Within PBEsol on HSE06 geometries, B on Si's site next to interstitial Mn in diamond cubic Si (space group Fd-3m) (charge +1, spin 5/2, about C3v symmetry, nucleus: Si with 4 Si at 2.35 to 2.36 Å, 4.84 Å from the atom with the most spin, mean of 3 alike) (remark: the isotropic part lacks core polarization) is found to have a ²⁹Si isotropic hyperfine coupling constant of -2.55 MHz and a ²⁹Si dipolar hyperfine coupling T (A∥ = a<sub>iso</sub> + 2T) of -0.92 MHz.